Simulation summary

| compound | space group | case | functional | remark | surface energy σ [J/m²] |
|---|---|---|---|---|---|
| (100) Fe8Al surface | I4/mmm, #139 | - | DFT (r2SCAN) | - | 2.3 |
| (001) AgCd2InS4 surface | Cm, #8 | - | r²SCAN+rVV10 | may be polar | 0.6 |
| (111) FePd6Bi surface | Fm-3m, #225 | - | DFT (r2SCAN) | - | 1.2 |
| Cs2SiO2S | C2/m | (001) surface | r²SCAN+rVV10 | - | 0.3 |
| (011) P2Cl4 surface | P2_1/c, #14 | - | r²SCAN+rVV10 | - | 0.1 |
| chalcopyrite ZnSiAs2 | I-42d | (100) surface | DFT (r2SCAN) | - | 0.9 |
| (011) MgCoGa surface | Imma, #74 | - | DFT (r2SCAN) | - | 1.3 |
| (31-1) Fe2Co5 surface | C2/m, #12 | - | DFT (r2SCAN) | - | 2.6 |
| (100) Mg2Ni7 surface | C2/m, #12 | - | DFT (r2SCAN) | - | 2.0 |
| In2BiSe | I41/amd | (101) surface | r²SCAN+rVV10 | perhaps lowered by a distortion | 0.5 |
| Ca3AsP2 | P-62m | (10-10) surface | DFT (r2SCAN) | - | 1.1 |
| (110) Ba3Ta5O15 surface | P4/mbm, #127 | - | DFT (r2SCAN) | - | 1.3 |
| (114) Ta5Ga3 surface | I4/mcm, #140 | - | DFT (r2SCAN) | - | 2.6 |
| (10-11) NaBiTi2O6 surface | R3, #146 | - | DFT (r2SCAN) | - | 1.1 |
| (111) TeBrCl surface | P2_1/c, #14 | - | r²SCAN+rVV10 | - | 0.2 |
| (310) Ti4Ni4Ge7 surface | I4/mmm, #139 | NSP calculation | DFT (r2SCAN) | - | 1.6 |
| (112) Mn2CoIn surface | Imm2, #44 | - | DFT (r2SCAN) | - | 1.4 |
| (10-14) Li3TmNi8 surface | R3m, #160 | NSP calculation | DFT (r2SCAN) | - | 1.8 |
| (221) V3Zn2N surface | P4_132, #213 | - | DFT (r2SCAN) | - | 2.6 |
| (101) Ba2ZnSe3 surface | Pnma, #62 | - | r²SCAN+rVV10 | - | 0.6 |
| (111) VCo surface | Pm-3m, #221 | - | DFT (r2SCAN) | - | 3.1 |
| Li5PS | P63/mmc | (21-30) surface | DFT (r2SCAN) | - | 0.6 |
| CaZrSi2O7 | C2 | (132) surface | DFT (r2SCAN) | - | 1.4 |
| (010) GeTe2 surface | Ibam, #72 | - | r²SCAN+rVV10 | - | 0.2 |
| (100) Ca3Mo2O7 surface | Cmc2_1, #36 | - | DFT (r2SCAN) | - | 0.9 |
| (20-21) SrCa2Sb2 surface | P-3m1, #164 | - | DFT (r2SCAN) | - | 0.6 |
| (100) K2P2S6 surface | Immm, #71 | - | r²SCAN+rVV10 | - | 0.2 |
| (010) Fe4AlGe surface | C2/m, #12 | - | DFT (r2SCAN) | - | 1.9 |
| (100) Co2GeP surface | P2_1/c, #14 | NSP calculation | DFT (r2SCAN) | - | 1.8 |
| Ni2GeP | Pbcm | (201) surface, no spin | DFT (r2SCAN) | - | 1.3 |
| (001) FeAl3Si2 surface | Pbcn, #60 | NSP calculation | DFT-PBEsol | - | 1.5 |
| LaNiIn4 | Cmcm | (150) surface, no spin | DFT (r2SCAN) | - | 0.9 |